Calculated properties

| Compound | Symmetry | observed | Functional | Refractive index perpendicular to the c axis at 589 nm | Real part of the refractive index for E ∥ c at 589 nm |
|---|---|---|---|---|---|
| MgS | P63mc | MgS (B1, Fm-3m): refractive index = 2.271 (at 589 nm); MgS (Fm-3m): refractive index = 2.268 (at 589 nm, 298 K) | r2SCAN shifted to the HSE06 gap | 2.02 | 2.03 |